Calculated properties

Task: estimate the DFT (r2SCAN) result for Ac2NiMnO6 (C2/m).
Answer: magnetic ordering (Curie) temperature 282 K, mean-field transition temperature TMF 456 K, Curie–Weiss temperature 400 K, magnon bandwidth W 248 meV, magnon stiffness 121 meV Å² and exchange stiffness constant 2.0 pJ/m

Task: estimate the r2SCAN+rVV10 result for Gd2O2IBr (P4mm).
Answer: magnetic ordering (Curie) temperature 2.1 K

Q: What does DFT (r2SCAN) give for Ca4YMg5 (P4/mmm)?
A: The magnetic ordering (Curie) temperature is 53 K, the mean-field transition temperature TMF is 71 K, the Curie–Weiss temperature is 71 K and the magnon bandwidth W is 141 meV.

Task: estimate the DFT (r2SCAN) result for Ca4IrO6 (R-3c).
Answer: magnetic ordering (Curie) temperature 41 K, mean-field transition temperature TMF 53 K, Curie–Weiss temperature 53 K, magnon bandwidth W 48 meV, magnon stiffness 143 meV Å² and exchange stiffness constant 0.41 pJ/m

Task: estimate the DFT (r2SCAN) result for Y12Co6Zn (Im-3).
Answer: magnetic ordering (Curie) temperature 176 K

Task: estimate the DFT (r2SCAN) result for MgFeCrO4 (P4122).
Answer: magnetic ordering (Curie) temperature 105 K, mean-field transition temperature TMF 190 K, Curie–Weiss temperature -170 K, magnon bandwidth W 38 meV, magnon stiffness 99 meV Å² and exchange stiffness constant 1.1 pJ/m
As measured, MgFeCrO4 (spinel, Fd-3m) has a Curie temperature of 323 K (approximate; very weakly magnetic at room temperature).

Task: estimate the DFT (r2SCAN) result for V6Si5 (Ibam).
Answer: magnetic ordering (Curie) temperature 97 K, mean-field transition temperature TMF 116 K, Curie–Weiss temperature 116 K, magnon stiffness 709 meV Å² and exchange stiffness constant 2.7 pJ/m

Q: What does DFT (r2SCAN) give for Ba3LaFe2O9 (P-3m1)?
A: The magnetic ordering (Curie) temperature is 289 K, the mean-field transition temperature TMF is 393 K and the Curie–Weiss temperature is 393 K.

Q: What does DFT (r2SCAN) give for Sc2C (P63/mmc)?
A: The magnetic ordering (Curie) temperature is 22 K, the mean-field transition temperature TMF is 23 K, the Curie–Weiss temperature is 23 K and the magnon bandwidth W is 110 meV.

Q: What does DFT (r2SCAN) give for Li2CrVO4 (C2/m)?
A: The magnetic ordering (Curie) temperature is 152 K, the magnon stiffness is 160 meV Å² and the exchange stiffness constant is 0.91 pJ/m.

Q: What does DFT (r2SCAN) give for Co2Ga3 (P-3m1)?
A: The magnetic ordering (Curie) temperature is 89 K.

Task: estimate the DFT (r2SCAN) result for YScSb (P4/nmm).
Answer: magnetic ordering (Curie) temperature 75 K

Task: estimate the DFT (r2SCAN) result for CaNi4In (F-43m).
Answer: magnetic ordering (Curie) temperature 35 K, mean-field transition temperature TMF 61 K, Curie–Weiss temperature 61 K and magnon bandwidth W 304 meV

Q: What does DFT (r2SCAN) give for NaNi2AtO6 (R3)?
A: The magnetic ordering (Curie) temperature is 203 K, the mean-field transition temperature TMF is 284 K, the Curie–Weiss temperature is -307 K and the magnon bandwidth W is 86 meV.

Task: estimate the DFT (r2SCAN) result for Ca2MgRuO6 (C2/m).
Answer: magnetic ordering (Curie) temperature 173 K, magnon stiffness 168 meV Å² and exchange stiffness constant 1.2 pJ/m

Task: estimate the r2SCAN+U result for Eu(OH)I (C2/m).
Answer: magnetic ordering (Curie) temperature 2.7 K, mean-field transition temperature TMF 3.9 K, Curie–Weiss temperature 3.9 K, magnon bandwidth W 0.52 meV, magnon stiffness 0.99 meV Å² and exchange stiffness constant 0.03 pJ/m

Q: What does DFT (r2SCAN) give for SrCaFeO4 (I4mm)?
A: The magnetic ordering (Curie) temperature is 278 K, the mean-field transition temperature TMF is 961 K and the Curie–Weiss temperature is 961 K.

Q: What does DFT (r2SCAN) give for ThCr2Si2-type KNi2Se2 (I4/mmm)?
A: The magnetic ordering (Curie) temperature is 334 K, the magnon stiffness is 237 meV Å² and the exchange stiffness constant is 2.2 pJ/m.

Task: estimate the DFT (r2SCAN) result for RbMg4Mn6O15 (Im-3m).
Answer: magnetic ordering (Curie) temperature 350 K, mean-field transition temperature TMF 604 K and Curie–Weiss temperature 604 K

Q: What does DFT (r2SCAN) give for La2AgIn (Fm-3m)?
A: The magnetic ordering (Curie) temperature is 26 K.

Q: What does DFT (r2SCAN) give for BaPtSbO6 (P312)?
A: The magnetic ordering (Curie) temperature is 18 K, the mean-field transition temperature TMF is 29 K and the Curie–Weiss temperature is 29 K.

Q: What does r2SCAN+U give for EuSn3I8 (R-3m)?
A: The magnetic ordering (Curie) temperature is 4.2 K, the mean-field transition temperature TMF is 9.0 K, the Curie–Weiss temperature is 9.0 K and the magnon bandwidth W is 1.0 meV.

Task: estimate the DFT (r2SCAN) result for Nb2Co3Rh3 (Pmmm).
Answer: magnetic ordering (Curie) temperature 286 K

Task: estimate the DFT (r2SCAN) result for RhPt3 (P4/mmm).
Answer: magnetic ordering (Curie) temperature 405 K